According to rSCAN, ZrNiGe2 (Pmn21) (remark: doubtful: it includes the strain energy of another functional's geometry) has a formation energy per atom of -0.45 eV per atom.
According to PBE+rVV10L, rhombohedral Ge2Si3C3Sn2 (R3m, rhombohedral) (remark: doubtful: it includes the strain energy of another functional's geometry) has a formation energy per atom of 0.50 eV per atom.
According to PBE+D3(BJ), a sheet of NiTiCl6 (R3) (1 layer) has a formation energy per atom of -1.24 eV per atom.
According to revTPSS, tetragonal RhTaO4 (I4_1md, tetragonal) (remark: doubtful: it includes the strain energy of another functional's geometry) has a formation energy per atom of -1.88 eV per atom.
According to MACE-MPA-0 (machine-learned potential), tetragonal HfZrN2 (P4/mmm, tetragonal) has a formation energy per atom of -1.78 eV per atom.
According to DFT (PBEsol), rhombohedral ZrWTi2C4 (R-3m, rhombohedral) has a formation energy per atom of -0.68 eV per atom.
According to DFT (LDA), CoAuSi2 (Pmc21) (remark: doubtful: it includes the strain energy of another functional's geometry) has a formation energy per atom of -0.32 eV per atom.
At the rev-vdW-DF2 level, TiMnIr2Br12 (C2) shows a formation energy per atom of -0.89 eV per atom.
According to PET-OMAD-S (machine-learned potential), monoclinic Bi2Sb6SeSTe10 (Pm, monoclinic) (remark: doubtful: it includes the strain energy of another functional's geometry) has a formation energy per atom of -0.18 eV per atom.
According to PET-OMat-S (machine-learned potential), orthorhombic CuAg5GaSn (Amm2, orthorhombic) has a formation energy per atom of 0.02 eV per atom.
According to PBE+D3(BJ), monoclinic Mg2ClBr3 (P2/m, monoclinic) has a formation energy per atom of -1.80 eV per atom.
According to DFT (r2SCAN), MgCd4HgSeS5 (Cm) has a formation energy per atom of -0.82 eV per atom.
At the DFT (PBEsol) level, monoclinic Ga3Al3Sb5P (Cm, monoclinic) shows a formation energy per atom of -0.14 eV per atom.
According to SevenNet-0 (machine-learned potential), monoclinic SnGeSi2O8 (Pm, monoclinic) has a formation energy per atom of -2.06 eV per atom.
At the PBE+D3 level, orthorhombic Cs2Pb2ICl3Br2 (Fmmm, orthorhombic) shows a formation energy per atom of -1.61 eV per atom.
According to SCAN, rhombohedral CuAgTi3TeP6O24 (R3, rhombohedral) (remark: doubtful: it includes the strain energy of another functional's geometry) has a formation energy per atom of -2.42 eV per atom.
According to MACE-MPA-0 (machine-learned potential), orthorhombic BaPbHfZrO6 (Pmmm, orthorhombic) has a formation energy per atom of -3.04 eV per atom.
At the PBE+D3(BJ) level, monoclinic In2Ga4Se3S3 (Cm, monoclinic) shows a formation energy per atom of -0.60 eV per atom.
At the PET-MAD-S 1.6 (machine-learned potential) level, Ru2SnSeS2 (Pc) shows a formation energy per atom of -0.46 eV per atom.
At the PBE+D3(BJ) level, InGa3Se4 (P21/m) shows a formation energy per atom of -0.52 eV per atom.
According to DFT (r2SCAN), H2Zn4AsPO10 (P1) has a formation energy per atom of -1.73 eV per atom.
At the DFT (LDA) level, orthorhombic Cd3S2Se (Imm2, orthorhombic) (remark: doubtful: it includes the strain energy of another functional's geometry) shows a formation energy per atom of -0.61 eV per atom.
At the DFT (PBE) level, trigonal Na3AsP2H18 (P-3m1, trigonal) shows a formation energy per atom of 0.16 eV per atom.
At the PET-OMat-S+D3(BJ) (machine-learned potential) level, trigonal Pt4SeS7 (P3m1, trigonal) shows a formation energy per atom of -0.47 eV per atom.
According to PET-MAD-S 1.6 (machine-learned potential), ScTaRu2 (Fm-3m) has a formation energy per atom of -0.70 eV per atom.
At the r2SCAN+rVV10 level, MnFeAl2F10 (C2/m) shows a formation energy per atom of -3.35 eV per atom.
According to DFT (r2SCAN), trigonal Zn6As3BrCl2 (P31m, trigonal) has a formation energy per atom of -0.52 eV per atom.
At the MACE-MPA-0 (machine-learned potential) level, monoclinic Ba2ZnCdO2Se2 (Pm, monoclinic) shows a formation energy per atom of -1.64 eV per atom.
According to DFT (LDA), triclinic YTaBr3Cl5 (P1, triclinic) has a formation energy per atom of -1.77 eV per atom.
At the DFT (LDA) level, rhombohedral Sc4ZrTi2O12 (R-3, rhombohedral) (remark: doubtful: it includes the strain energy of another functional's geometry) shows a formation energy per atom of -3.67 eV per atom.
At the RPBE level, monoclinic Hf2TiCo3Ge2Si (Pm, monoclinic) (remark: doubtful: it includes the strain energy of another functional's geometry) shows a formation energy per atom of -0.61 eV per atom.
According to DFT (LDA), rhombohedral KScO2 (R-3m, rhombohedral) has a formation energy per atom of -3.14 eV per atom.